Computed values

At the r2SCAN+rVV10 level, aluminum and vanadium co-doped tetragonal-phase HfO2 (P42/nmc), at 9.38% and 9.38% of cation sites, respectively (relaxed lattice parameters and positions (zero stress), one Hf26Al3V3O64 SQS, no configurational averaging) (remark: not checked against measurements; the tetragonal cell is distorted, and is tetragonal only on average) shows a mean optical permittivity of 4.83. At the PBEsol level, polar orthorhombic (Pca21) HfO2 with Y on 3.12% of the cation sites and F on 1.56% of the anion sites (relaxed lattice parameters and positions (zero stress), one Hf31YO63F SQS, no configurational averaging) (remark: not checked against measurements) shows a mean optical permittivity of 5.08. At the LDA level, polar orthorhombic (Pca21) Hf0.5Zr0.5O2 with La on 6.25% of the cation sites and Cl on 3.12% of the anion sites (stress-free, one quasi-random Hf15Zr15La2O62Cl2 cell) (remark: not checked against measurements) shows a mean optical permittivity of 5.38. At the PBEsol level, polar orthorhombic (Pca21) Hf0.25Zr0.75O2 with Mg on 6.25% of the cation sites and compensating vacancies on 3.12% of the O sites (relaxed lattice parameters and positions (zero stress), one Zr23Hf7Mg2O62 SQS, no configurational averaging) (remark: not checked against measurements) shows a mean optical permittivity of 5.26. According to LDA, monoclinic (P21/c) HfO2 with Ba on 6.25% of the cation sites and W on 6.25% of the cation sites (stress-free, one quasi-random Hf28Ba2W2O64 cell) (remark: not checked against measurements) has a mean optical permittivity of 5.19. At the r2SCAN level, the P21/c monoclinic phase of ZrO2 with Si dopants on 3.12% of cation sites and Ce co-dopants on 3.12% (relaxed lattice parameters and positions (zero stress), one Zr30SiCeO64 SQS, no configurational averaging) (remark: not checked against measurements) shows a mean optical permittivity of 4.84. According to LDA, polar orthorhombic (Pca21) ZrO2 with La on 3.12% of the cation sites and H on 1.56% of the anion sites (stress-free, one quasi-random Zr31LaO63H cell) (remark: not checked against measurements) has a mean optical permittivity of 5.50. At the r2SCAN+rVV10 level, Ga-doped monoclinic Hf0.25Zr0.75O2 (P21/c) with Ga on 6.25% of cation sites and charge-compensating vacancies on 1.56% of O sites (relaxed lattice parameters and positions (zero stress), one Zr23Hf7Ga2O63 SQS, no configurational averaging) (remark: not checked against measurements) shows a mean optical permittivity of 4.74.